When interstitial Cr in 4H-SiC [P63mc] (with the pure elements as reservoirs) is calculated with rev-vdW-DF2 with HSE06 band edges (remark: a lower state may be missing; not checked against measurements), the formation energy with Fermi level in mid gap is 5.50 eV and the most stable charge with Fermi level in mid gap is 1 e. We ran r²SCAN+rVV10 on a neutral Ge atom on Si's site in adsorbate-free Si(001)-(2×1) strained biaxially by −1.5% in the surface plane (surface supercell of 2.29 nm²) and found that its mean length of the Ge atom's bonds to the host (in the top atomic layer) is 2.45 Å, its mean length of the Ge atom's bonds to the host (in the second atomic layer) is 2.40 Å, its mean length of the Ge atom's bonds to the host (in the third atomic layer (between the dimer rows)) is 2.40 Å, its mean length of the Ge atom's bonds to the host (in the third atomic layer (under a dimer row)) is 2.40 Å, its mean length of the Ge atom's bonds to the host (in the fourth atomic layer (between the dimer rows)) is 2.40 Å and its mean length of the Ge atom's bonds to the host (in the fourth atomic layer (under a dimer row)) is 2.36 Å. When the reaction HexSH → C6H13S* + H* (by S-H scission, with the H going to the surface's N; HexSH = hexanethiol) on bare TiN(100) (1.16 nm² cell) is calculated with RPBE//r²SCAN+rVV10 (remark: not checked against measurements), the reaction energy (from the separated reactants to the adsorbed products) is 0.39 eV. We ran B2GP-PLYP-D3(BJ)//ωB97X-D3(BJ) on O⁺ fragment ion production via e⁻ + SiOCl2 → SiCl2 + O⁺ + 2e⁻ in the gas phase (remark: not checked against measurements) and found that its thermochemical threshold energy at 0 K is 19.12 eV. We ran r²SCAN+rVV10 on the reaction Ga(C2H5)3(g) → Ga(C2H5)2* + C2H5* (dissociative adsorption) at two bonded surface atoms (bare Si and bare Si) on otherwise H-passivated Si(110) surface (surface supercell of 1.25 nm²) (remark: not checked against measurements) and found that its adsorption energy before reaction (negative if bound) is -1.11 eV and its reaction energy (from the separated reactants to the product) is -3.16 eV. We ran ωB97M-V/C-PCM//B3LYP-D4 with no outer waters and a literature proton hydration energy on the aqueous half-reaction [VO(OH)(H2O)4]⁺ + e⁻ ⇌ [V(OH)3(H2O)3] (remark: the same calculation in ωB97M-V/SMD missed its lab check) and found that its standard reduction potential vs SHE is 0.24 V. We ran r²SCAN on r²SCAN+rVV10 geometries on a surface Ir atom (bonded to 9 Ir, and to Cl of the adsorbate; level with the adsorbate-free surface's top heavy atom; one of 3 alike) beside reacted HCl (split into Cl (on Ir) and H (on Ir)) on bare Ir(111) slab (adsorbate coverage of 0.98 per nm²) (remark: other products may be lower) and found that its Bader charge of Ir (ground state) is 0.04 e and its Bader charge of Ir (with the core hole, counting its charge) is -0.11 e. When the N-decorated Σ19 (116)/[1-10] STGB in BCC Mo (interstitial, 3.27 solute atoms/nm²) is calculated with r²SCAN + Landauer transport (remark: this method missed its lab check on pure metals' clean boundaries; may not be converged; the boundary changed form in its last relaxation), the specific resistance added to the clean boundary's is 0.133 fΩ m², the specific resistance is 0.984 fΩ m², the mean electron reflection probability is 54.9 % and the Landauer conductance per area is 0.5586 ×10¹⁵ S/m². We ran PBEsol on HSE06 geometries on a defect pair of an Al-site vacancy and a substitutional F impurity at the O site in alpha-Al2O3 (charge -1, spin 1/2, about C1 symmetry, nucleus: O with 3 Al at 1.76 to 1.84 Å, 3.13 Å from the atom with the most spin) and found that its isotropic ¹⁷O hyperfine coupling a is -8.36 MHz, its axial ¹⁷O hyperfine coupling b (A∥ = a + 2b) is -13.8 MHz, its quadrupole coupling eQVzz/h of ¹⁷O is 0.95 MHz and its net spin on the atom (in its Voronoi cell) is 0.090 electrons. We ran r²SCAN with semicore states on an In atom (bonded to 5 O at 2.05 to 2.22 Å) in a-InGaO (In:Ga = 1:1) (quenched sample no. 4, free of defects) (remark: such values missed their lab check, which had only other elements; a learned potential made the glass) and found that its quadrupole coupling C_Q of ¹¹⁵In is 258 MHz. When the reaction C2H4* → CH2CH* + H* on Si-terminated ZrSi2(021) (axes c < a < b) is calculated with harmonic transition-state theory on rev-vdW-DF2 (remark: this method missed its lab check on barriers; the barrier may be too low, as DFT didn't follow the whole path), the log10 of the forward rate constant in s⁻¹ (200 °C) is 4.9, the log10 of the forward rate constant in s⁻¹ (300 °C) is 6.3, the log10 of the forward rate constant in s⁻¹ (400 °C) is 7.3, the log10 of the backward rate constant in s⁻¹ (300 °C, per site at unit coverages) is 2.6 and the log10 of the reaction probability per collision from the gas (300 °C) is -0.3. When Al on Zr's site in HfZrO4 [Pc] (polar orthorhombic phase, Hf and Zr in alternate (001) planes, charge 0, spin 1/2, about C1 symmetry, nucleus: Al with 6 O at 1.92 to 2.00 Å, part of the defect, 1.97 Å from the atom with the most spin) is calculated with HSE06 hybrid DFT (remark: a lower, rearranged state exists; the isotropic part lacks core polarization), the principal ²⁷Al hyperfine value (smallest in size) is -22.9 MHz, the principal ²⁷Al hyperfine value (middle in size) is -25.6 MHz and the principal ²⁷Al hyperfine value (largest in size) is -25.9 MHz. When W2N with an amorphous structure (generated by melt quenching) is calculated with GGA-PBEsol (remark: a learned potential made the glass), the density is 16.3 g/cm³ and the volume change from the I41/amd crystal with as many atoms (uncertain by 0.5 points or more) is 9.1 %. We ran r²SCAN+rVV10 on thiophene adsorbed on hydroxylated anatase TiO2(001), with 4.7 terminal OH per nm² (molecular adsorbate, areal density 0.78 nm⁻²) (remark: not checked against measurements; the real surface's reconstruction is left out) and found that its adsorption energy (negative if bound) is -0.56 eV. When h-BN-like GaN with 33.3% La substitution on the cation sublattice, layers constrained to be planar (in-plane lattice fixed to that of wurtzite (0001) at +3% biaxial strain, one Ga32La16N48 special quasirandom structure) is calculated with r2SCAN meta-GGA (remark: the same calculation in HSE06 missed its lab check), the calculated band gap (counting any defect levels) is 1.3 eV. When an O atom (bonded to 2 In and 2 Zn; 3.58 Å from the defect) at interstitial H (charge -1; as a hydroxyl; nearest metals Zn at 2.5 Å, In at 2.6 Å, Zn at 2.6 Å, In at 3.0 Å and Zn at 3.0 Å) in amorphous InGaZnO4 of low density (4.75 g/cm³) is calculated with HSE06 on r²SCAN geometries (remark: such values missed their lab check; a learned potential made the glass; it may ionize in a larger cell; metals trap two of the electrons, and in HSE06 such forms are almost never as stable as charge +1), the quadrupole coupling C_Q of ¹⁷O is 3.23 MHz. We ran ωB97M-V//ωB97X-D3(BJ) on an intermediate of the gas-phase ligand exchange Ni(CH2CHCH2)Cp + AlCl3 → Ni(CH2CHCH2)Cl + AlCpCl2 (singlet state, old and new bonds both present) (remark: not checked against measurements; spin-contaminated) and found that its enthalpy at 298 K relative to the separated reactants is -77.8 kJ/mol. We ran r²SCAN ΔSCF on r²SCAN+rVV10 geometries on a C atom (in C7H9Ru; bonded to 3 C and Ru) of the adsorbed product of the step O-H* + Ru(EtCp)(dmpd) → O-Ru(EtCp)* + Hdmpd (dmpd = 2,4-dimethylpentadienyl) on surface-hydroxylated m-HfO2(-111) (2.3 OH_t and 2.3 OH_br per nm²) (adsorbate coverage of 0.76 per nm²) (remark: its lab check passed, but had no case like this; the product may have lower forms) and found that its core-level C 1s binding energy (from the vacuum level of the adsorbate-free surface, calibrated to one measured line) is 290.18 eV. We ran HSE06 ΔSCF on r²SCAN+rVV10 geometries on an O atom (bonded to H and C, and to Zr of the surface; donating an H bond to O) of intact adsorbed EtOH on clean (-111) face of ZrO2 in the monoclinic phase (adsorbate coverage of 0.75 per nm²) (remark: not checked against measurements) and found that its core-level O 1s binding-energy shift (relative to O bonded to H and C in gaseous EtOH) is -1.06 eV. When 4H-SiC:B (P63mc, [B] = 1.3×10²¹ cm⁻³, 2.78% of C sites) (ordered array of neutral impurities on quasi-cubic (k) sites, 4 nearest-neighbor Si, pure host's r2SCAN lattice, local symmetry 3m, spin-orbit coupling neglected) is calculated with TASK on r²SCAN geometries (remark: not checked against measurements; another form is close in energy, and other methods may prefer it; its carriers are neither clearly free nor bound; the valence band edge is ill-defined), the shift on doping of the lowest level into which the valence band edge splits (minority spin) is -0.237 eV, the spectral weight of the lowest level into which the valence band edge splits (minority spin) is 47 %, the shift on doping of the second-lowest level into which the valence band edge splits (minority spin) is 0.493 eV and the spectral weight of the second-lowest level into which the valence band edge splits (minority spin) is 50 %. We ran HSE06 hybrid DFT on oxygen vacancy with incorporated fluorine near the interface between amorphous HfO2 and the amorphous In3GaZn2O8 beneath it (0.8 Å from interface 1 on the amorphous HfO2 side) (remark: one site in one model; shallow levels aren't counted) and found that its stable charge across the gap of amorphous In3GaZn2O8 is 1 e. When the gas-phase reaction AlH2(dmap) → AlH(dmap) + H (dmap: 1-dimethylamino-2-propoxide) is calculated with PBE0-D3(BJ) (remark: not checked against measurements), the reaction enthalpy at 298 K is 350.5 kJ/mol and the reaction entropy at 298 K and 1 bar is 117 J/(mol K). When B on Si's site next to F on O's site in alpha-quartz SiO2 [P3221] (charge 0, atom: O with 1 B at 1.37 Å and 1 Si at 1.62 Å, 1.4 Å from the defect) is calculated with r2SCAN meta-GGA, the Bader charge of O (ground state) is -1.60 e and the change in the Bader charge of O (from the perfect crystal) is 0.02 e. When O interstitial in amorphous In-Zn-O (In:Zn = 1:5) (at a site where it rests at charge 0 as a peroxide ion, with O bonded to In at 2.19 Å, Zn at 2.32 Å, and O bonded to Zn at 1.99 Å, Zn at 2.02 Å, In at 2.34 Å) is calculated with r2SCAN meta-GGA (remark: a learned potential made the glass; not checked against measurements, and a related check on crystals missed; a single hole may be bound too weakly; one site in one model; includes a lasting rearrangement of the glass; the holes would rather be in the valence band), the transition level below conduction band (0/-1) is 0.98 eV and the transition level above valence band (0/-1) is -0.06 eV.